Calculated properties

an intermediate of the gas-phase ligand exchange TiF4 + SnCl4 → TiClF3 + SnCl3F, singlet, with both the old and the new bonds
functional: ωB97X-D3(BJ)
Ti-F distance (bond that the reaction breaks): 2.08 Å
Ti-F Mayer bond order (bond that the reaction breaks): 0.31
Sn-Cl distance (bond that the reaction breaks): 2.65 Å
Sn-Cl Mayer bond order (bond that the reaction breaks): 0.45
Ti-Cl distance (bond that the reaction forms): 2.34 Å
Ti-Cl Mayer bond order (bond that the reaction forms): 0.72

transition state for gas-phase ligand exchange between PtF6 and TiCl4 to give PtClF5 and TiCl3F, on the triplet potential energy surface
functional: ωB97X-D3(BJ)
Ti-F distance (forming bond): 1.78 Å
Ti-F Mayer bond order (forming bond): 0.89